DFT results

Within PET-MAD-S 1.6 (machine-learned potential), WPb2 (P6222) is found to have a ΔE$_f$ of 1.10 eV/atom.

HfMo2N3 (P-6m2) was studied in PET-MAD-S 1.6 (machine-learned potential), where its ΔE$_f$ equals -0.81 eV/atom.

Within rev-vdW-DF2, SnZnSe2 (R3m) is found to have a ΔE$_f$ of -0.44 eV/atom.

hexagonal GaZn$_5$Eu (#194) was studied in PBE+U, where its ΔE$_f$ equals -0.20 eV/atom.

Within DFT (PBEsol), orthorhombic VNb$_2$Ta$_2$C$_5$ (#44) (remark: doubtful: it includes the strain energy of another functional's geometry) is found to have a ΔE$_f$ of -0.60 eV/atom.

tetragonal SnZrSr$_2$O$_6$ (#123) was studied in DFT (PBE), where its ΔE$_f$ equals -2.74 eV/atom.

orthorhombic AlB$_7$As$_8$ (#42) was studied in r2SCAN+D3(BJ), where its ΔE$_f$ equals 0.39 eV/atom.

Within DFT (PBE), trigonal PbSi$_4$C$_4$Sn (#156) is found to have a ΔE$_f$ of 0.29 eV/atom.

Within DFT-LDA, Ti2CS (P63/mmc) (remark: doubtful: it includes the strain energy of another functional's geometry) is found to have a ΔE$_f$ of -1.55 eV/atom.

Within DFT (PBEsol), trigonal RuMoN$_2$ (#156) is found to have a ΔE$_f$ of -0.01 eV/atom.

Ba3SrZr2O8 (Amm2) was studied in rSCAN (remark: doubtful: it includes the strain energy of another functional's geometry), where its ΔE$_f$ equals -3.36 eV/atom.

rhombohedral ScCuF$_4$ (#166) was studied in r2SCAN meta-GGA, where its ΔE$_f$ equals -3.08 eV/atom.